{"formula": "InGaZnO4 in a low-density amorphous state at 5.53 g/cm³", "case": "O atom (bonded to 1 In and 2 Ga; 2.70 Å from the defect) at interstitial H (charge -1; as a hydroxyl; nearest metals Ga at 2.4 Å, In at 2.6 Å, In at 2.8 Å, Ga at 2.8 Å and In at 2.8 Å)", "xc": "r2SCAN", "remark": "such values missed their lab check; a learned potential made the glass; the structure isn't a minimum in HSE06; metals trap two of the electrons, and in HSE06 such forms are almost never as stable as charge +1; includes a lasting rearrangement of the glass", "¹⁷O quadrupolar coupling constant C_Q [MHz]": 5.72, "electric field gradient asymmetry parameter": 0.28}